Calculated properties

| Formula | Symmetry | System | Method | Remark | Result |
|---|---|---|---|---|---|
| gas-phase dissociative electron attachment e⁻ + HfCp(OMe)3 → HfCp(OMe)2⁻ + OCH3 | - | - | ωB97M-V//ωB97X-D3(BJ) | not checked against measurements | thermochemical threshold at 0 K 4.86 eV |
| NiAl (nickel monoaluminide) | Pm-3m | freestanding 1.21-nm-thick (110)-oriented thin film, 6 atomic layers, with 8.6 F atoms/nm² adsorbed in an ordered layer on the top face | RPBE on rescaled r²SCAN geometries | - | DOS(EF) normalised by the number of atoms in the conductor 0.548 states/(eV atom) |
| amorphous In-Ga-Zn-O (In:Ga:Zn = 3:1:2) | - | O atom (bonded to 3 In and 1 Zn; 3.06 Å from the defect) at an O vacancy holding one H (charge -1; as H on metal; the missing O was bonded to 2 In and 1 Ga; nearest metals In at 2.0 Å, In at 2.3 Å, Ga at 2.4 Å, Ga at 3.0 Å and Zn at 3.5 Å) | r²SCAN | not checked against measurements; a learned potential made the glass; metals trap two of the electrons, and in HSE06 such forms are almost never as stable as charge +1; without the cell's charged background, about 0.2 eV higher per unit of positive charge; with the core hole its sign may differ | initial-state contribution to the O 1s binding energy shift from the average over O atoms in the defect-free film 0.39 eV; initial-state contribution to the O 1s binding energy shift, referenced to the same atom with no defect present 0.10 eV |
| β-silicon nitride | - | boron-hydrogen pair (B_Si–H_i), net spin 0 μB at charge 0 and 1 μB at charge -1, in a metastable form at charge 0 | DD-r²SCAN | a lower electronic state was found; one charge is never the lowest (negative U); such values missed their lab check | vertical defect-to-conduction-band transition energy, initial charge -1 6.64 eV; vertical transition energy for radiative hole capture, initial charge state -1 0.31 eV |